formula & system & method & remark & shortest interatomic distance from Ta [Å] \\
\hline
single interstitial Ta atom in a-Al2O3 & defect charge +4, energetically preferred site of each cell, arithmetic mean over cells & r2SCAN meta-GGA & this method missed its lab check; a learned potential made the glass & 1.93 \\